DFT results

## Ti3Mo2WGe2Si in Amm2
PBEsol results
bulk modulus: 192 GPa

## NbSn2S6 in R-3
HSE06+D3(BJ) results
bulk modulus: 45 GPa